According to PBE0-D3(BJ), the gas-phase reaction MoOBr3 → MoOBr2 + Br has a bond dissociation enthalpy, ΔH_298 of 268.6 kJ/mol and a ΔrS(298 K, 1 bar) of 129 J/(mol K). According to r²SCAN-D4//PBE0-D3(BJ), the gas-phase reaction Si(NC4H8)(OMe)3 → Si(OMe)3 + NC4H8 (NC4H8: pyrrolidino) (remark: not checked against measurements) has a bond dissociation enthalpy, ΔH_298 of 383.7 kJ/mol. According to PBE0-D3(BJ), the gas-phase reaction HfMe3 → HfMe2 + Me (remark: not checked against measurements) has a bond dissociation enthalpy, ΔH_298 of 307.3 kJ/mol and a ΔrS(298 K, 1 bar) of 136 J/(mol K). At the ωB97M-V//PBE0-D3(BJ) level, the gas-phase reaction Ir(thd)(CO)2 → Ir(thd)(CO) + CO (thd: 2,2,6,6-tetramethyl-3,5-heptanedionato) (remark: not checked against measurements) shows a bond dissociation enthalpy, ΔH_298 of 274.4 kJ/mol, a Gibbs free energy of reaction at 298 K and 1 bar of 225 kJ/mol, a Gibbs free energy of reaction at 500 K and 1 bar of 191 kJ/mol and a Gibbs free energy of reaction at 700 K and 1 bar of 157 kJ/mol. At the r²SCAN-D4//PBE0-D3(BJ) level, the gas-phase reaction Fe(cod)(CO)3 → Fe(CO)3 + cod (cod: 1,5-cyclooctadiene) (remark: not checked against measurements) shows a bond dissociation enthalpy, ΔH_298 of 225.1 kJ/mol. At the ωB97M(2)//PBE0-D3(BJ) level, the gas-phase reaction ZnCl(OMe) → ZnCl + OMe (remark: not checked against measurements) shows a bond dissociation enthalpy, ΔH_298 of 343.6 kJ/mol. According to ωB97M(2)//PBE0-D3(BJ), the gas-phase reaction Ti(NH2)(OMe)3 → Ti(NH2)(OMe)2 + OMe (remark: not checked against measurements) has a bond dissociation enthalpy, ΔH_298 of 394.5 kJ/mol. At the PBE0-D3(BJ) level, the gas-phase reaction Cu(hfac)2(NMe3) → Cu(hfac)2 + NMe3 (hfac: hexafluoroacetylacetonato) (remark: this method missed its lab check) shows a bond dissociation enthalpy, ΔH_298 of 71.3 kJ/mol and a ΔrS(298 K, 1 bar) of 161 J/(mol K).